First-principles data

We ran DFT (PBEsol) on ScAlN2 (P2/m) and found that its energy of formation is -1.61 eV/atom.